DFT results

[AMSET without the carriers' screening of phonons (r2SCAN's bands fitted to HSE06's, with spin-orbit coupling)] Mg2CdSe3 in Cc, #9: fraction of electron scattering due to polar phonons in the pure crystal at 900 K = 97 %, n-type power factor anisotropy at 900 K (AMSET, best-axis peak over worst-axis value at the same doping) = 1.0, maximum n-type power factor along the best axis at 900 K (AMSET) = 3.9 μW/(cm K²), σ (AMSET, ne = 10¹⁹ cm⁻³, T = 900 K) = 55 S/cm, μn from AMSET at 900 K and 10¹⁹ electrons/cm³ = 34 cm2/V·s
[AMSET without the carriers' screening of phonons (r2SCAN's bands fitted to HSE06's, with spin-orbit coupling)] HgZnS2 in R3m: fraction of electron scattering due to polar phonons in the pure crystal at 900 K = 96 %, n-type power factor anisotropy at 900 K (AMSET, best-axis peak over worst-axis value at the same doping) = 1.2, maximum n-type power factor along the best axis at 900 K (AMSET) = 4.2 μW/(cm K²), σ (AMSET, ne = 10¹⁹ cm⁻³, T = 900 K) = 81 S/cm, μn from AMSET at 900 K and 10¹⁹ electrons/cm³ = 51 cm2/V·s
[AMSET without the carriers' screening of phonons (r2SCAN's bands fitted to HSE06's, with spin-orbit coupling)] LiHgI3 in Cmc21, #36: fraction of electron scattering due to polar phonons in the pure crystal at 900 K = 96 %, n-type power factor anisotropy at 900 K (AMSET, best-axis peak over worst-axis value at the same doping) = 60.4, maximum n-type power factor along the best axis at 900 K (AMSET) = 5.9 μW/(cm K²), σ (AMSET, ne = 10¹⁹ cm⁻³, T = 900 K) = 4 S/cm, μn from AMSET at 900 K and 10¹⁹ electrons/cm³ = 3 cm2/V·s
[AMSET without the carriers' screening of phonons (r2SCAN's bands fitted to HSE06's, with spin-orbit coupling)] TlIn5S6 in P21/m, #11: fraction of electron scattering due to polar phonons in the pure crystal at 900 K = 96 %, n-type power factor anisotropy at 900 K (AMSET, best-axis peak over worst-axis value at the same doping) = 8.5, maximum n-type power factor along the best axis at 900 K (AMSET) = 9.4 μW/(cm K²), σ (AMSET, ne = 10¹⁹ cm⁻³, T = 900 K) = 8 S/cm, μn from AMSET at 900 K and 10¹⁹ electrons/cm³ = 5 cm2/V·s